DFT results

GGA-PBE gives FeSi-type RuSi (space group P213) a bulk elastic modulus of 207 GPa. DFT-LDA predicts that CsK₄ (space group C2/m) has a density of 1.374 g cm⁻³, a mean distance to the closest neighbouring atom of 4.345 Å, an a of 21.33 Å, a unit-cell edge length b of 7.357 Å, a unit cell dimension c of 4.492 Å and a lattice parameter β (conventional cell) of 97.28 °.